Computed values

Crystal & Space group & Case & Functional & Remark & Defect formation energy [eV] \\
\hline
Ca2PtO4 & Cmmm & neutral O vacancy (4-fold site), 28-atom cell, from the pure elements & HSE06 hybrid DFT & doubtful: it includes the strain energy of another functional's geometry & 2.94 \\
CdIn2GeO6 & R3 & neutral H interstitial, 40-atom cell, from the pure elements & HSE06 hybrid DFT & doubtful: it includes the strain energy of another functional's geometry & 0.95 \\
ordered Mg₀.₄Cd₀.₆S₀.₈Te₀.₂ & R3m, #160 & neutral Mg interstitial (Mgᵢ), 40-atom cell, from the pure elements & r2SCAN meta-GGA & - & 2.34 \\
NbNiCuAl & F4̄3m, #216 & neutral Al on the Nb site (AlNb), 32-atom cell, from the pure elements & SevenNet-0 (machine-learned potential) & - & -0.36 \\
Rb₂ZnPo₂ & Ibam, #72 & neutral Rb vacancy (VRb), 30-atom cell, from the pure elements & DFT-LDA & doubtful: it includes the strain energy of another functional's geometry & 2.72 \\
In₅GaSe₄S₂ & P3m1, #156 & neutral Ga interstitial (Gaᵢ), 36-atom cell, from the pure elements & rVV10 & - & 1.23 \\
K₂P₃ & Fddd, #70 & neutral K vacancy (VK) (8-fold site), 40-atom cell, P-rich & DFT-LDA & doubtful: it includes the strain energy of another functional's geometry & 0.97 \\
Ta₃W₅C₃N₅ & Pm, #6 & neutral N vacancy (VN) (site 1 of 5), 32-atom cell, from the pure elements & PET-MAD-S 1.6 (machine-learned potential) & doubtful: it relaxed to a cell whose proportions differ from the given one's by over 8% & 1.85 \\
In₅AlP₄As₂ & Pm, #6 & neutral Al on the P site (AlP) (site 4 of 4), 24-atom cell, from the pure elements & optPBE-vdW & doubtful: it includes the strain energy of another functional's geometry & 2.60 \\
ScPb₂BiO₆ & P2₁/c, #14 & neutral Bi vacancy (VBi), 40-atom cell, from the pure elements & r2SCAN meta-GGA & - & 5.88 \\
Rh₃Cu & I4/mmm, #139 & neutral Rh vacancy (VRh) (site 1 of 2), 32-atom cell, Cu-rich & DFT (PBEsol) & - & 2.49 \\
ordered Zr₀.₇₅Ti₀.₂₅Se₀.₂₅Te₁.₇₅ & P3m1, #156 & neutral Zr vacancy (VZr) (site 3 of 3), 36-atom cell, from the pure elements & PET-OMat-S (machine-learned potential) & doubtful: it includes the strain energy of another functional's geometry & 4.48 \\
Ti₂Pd₉Ge & P4/mmm, #123 & neutral Ge on the Ti site (GeTi), 48-atom cell, from the pure elements & PET-OMat-S (machine-learned potential) & - & 0.82 \\
ordered ZrW₀.₅Mo₀.₅S₄ & Pmm2, #25 & neutral F interstitial (Fᵢ), 24-atom cell, from the pure elements & HSE06+D3(BJ) & doubtful: it includes the strain energy of another functional's geometry & -1.36 \\
Sc₄Al₃N₇ & Cm, #8 & neutral N vacancy (VN) (site 5 of 7), 42-atom cell, from the pure elements & optB88-vdW & doubtful: it includes the strain energy of another functional's geometry & 4.12 \\
YRhAu2 & I4/mmm & neutral Rh interstitial, 36-atom cell, from the pure elements & r2SCAN+SOC & doubtful: it includes the strain energy of another functional's geometry & 3.29 \\